Computed values

silicon, complex formed by a carbon interstitial defect and carbon on a lattice site, charge 0, spin 1, about D2d symmetry, nucleus: Si with 1 C at 1.90 Å and 3 Si at 2.35 to 2.43 Å, 1.9 Å from the atom with the most spin, mean of 4 alike by r²SCAN on HSE06 geometries (remark: the isotropic part lacks core polarization) → ²⁹Si isotropic hyperfine coupling constant -42.8 MHz, b(²⁹Si) (A∥ = a + 2b) -2.80 MHz
alpha-quartz SiO2 in P3221, Ga on Si's site next to interstitial H, charge +1, spin 1/2, about C1 symmetry, nucleus: Si with 4 O at 1.58 to 1.70 Å, 1.7 Å from the atom with the most spin by r²SCAN on HSE06 geometries (remark: HSE06, which gave the structure, may spread the hole too far; the isotropic part lacks core polarization) → ²⁹Si isotropic hyperfine coupling constant 28.0 MHz, b(²⁹Si) (A∥ = a + 2b) 0.42 MHz
β-Si3N4 in P63/m, Mg on Si's site next to interstitial H, charge 0, spin 1/2, about Cs symmetry, nucleus: Si with 4 N at 1.72 to 1.74 Å, 1.74 Å from the atom with the most spin by DD-PBE0 on HSE06 geometries (remark: the isotropic part lacks core polarization) → ²⁹Si isotropic hyperfine coupling constant 27.4 MHz, b(²⁹Si) (A∥ = a + 2b) -0.22 MHz
4H-silicon carbide, titanium replacing silicon, 4H polytype, charge -1, spin 1/2, on the quasi-cubic site of Si, about C1 symmetry, nucleus: Si with 4 C at 1.83 to 1.90 Å, 3.08 Å from the atom with the most spin, mean of 2 alike by HSE06 (remark: not fully relaxed; sensitive to the k-mesh; rough, as it's sensitive to the k-mesh; the isotropic part lacks core polarization) → ²⁹Si isotropic hyperfine coupling constant -30.3 MHz, b(²⁹Si) (A∥ = a + 2b) -1.02 MHz
sinoite (disilicon dinitride oxide), complex formed by a vacancy on the nitrogen sublattice and aluminum replacing silicon, charge -1, spin 1/2, about C1 symmetry, nucleus: Si with 1 O at 1.65 Å and 2 N at 1.74 to 1.77 Å, 2.99 Å from the atom with the most spin by DD-PBE0 on HSE06 geometries (remark: the isotropic part lacks core polarization) → ²⁹Si isotropic hyperfine coupling constant -646 MHz, b(²⁹Si) (A∥ = a + 2b) -32.8 MHz